We ran r²SCAN on Fe2Ni3 (C2/m) and found that its volumetric strain ΔV/V_0 due to filling with N is 26.0 %, its average binding energy of interstitial N is -0.30 eV, its nitrogen atoms accommodated per host formula unit is 2, its energy above competing phases after full N insertion is 154 meV per atom and its magnitude of the volume change per added N atom is 7.21 Å3.

We ran r²SCAN on HfMoMn (Imma) and found that its volumetric strain ΔV/V_0 due to filling with N is 11.0 %, its average binding energy of interstitial N is 1.73 eV, its nitrogen atoms accommodated per host formula unit is 1, its energy above competing phases after full N insertion is 449 meV per atom and its magnitude of the volume change per added N atom is 5.44 Å3.